Computed values

Formula, Symmetry, Case, Theory, Remark, Result
rocksalt InN, Fm3̄m, -, DFT (PBEsol), -, density of states N(E) averaged over approximately EF ± 0.2 eV 0.009 states/eV per atom
PtCu4Al2, R3m, +1.6% uniaxial strain along [0001], DFT (PBEsol), -, density of states N(E) averaged over approximately EF ± 0.2 eV 0.336 states/eV per atom; strain energy 1.579 meV atom⁻¹; stress along the uniaxial loading direction (positive for tension) 2.734 GPa
cubic VN, -, lattice fixed to that of TiN, DFT-LDA, -, density of states N(E) averaged over approximately EF ± 0.2 eV 0.940 states/eV per atom; average vF 4.066 10⁵ m/s; largest on-site spin moment 0.000 Bohr magnetons
TiN, -, lattice fixed to that of ZrN, DFT (PBE), -, density of states N(E) averaged over approximately EF ± 0.2 eV 0.613 states/eV per atom; average vF 5.258 10⁵ m/s
α-NiS, -, -2.4% (0001) biaxial strain, DFT (PBEsol), -, density of states N(E) averaged over approximately EF ± 0.2 eV 0.592 states/eV per atom; average vF 3.557 10⁵ m/s; strain energy 11.65 meV atom⁻¹; avg. in-plane stress (+ = tension) -5.950 GPa
hcp Rh, -, +1% axial strain along [0001] at fixed cross-section, r2SCAN meta-GGA, -, density of states N(E) averaged over approximately EF ± 0.2 eV 1.658 states/eV per atom; strain energy 1.866 meV atom⁻¹; stress along the uniaxial loading direction (positive for tension) 4.245 GPa
ordered W₀.₅Mo₀.₅PBr, P6̄m2, under 1 GPa, r2SCAN+rVV10, -, density of states N(E) averaged over approximately EF ± 0.2 eV 0.895 states/eV per atom
NaAs₂, Fd3̄m, -, MS2, doubtful, density of states N(E) averaged over approximately EF ± 0.2 eV 0.272 states/eV per atom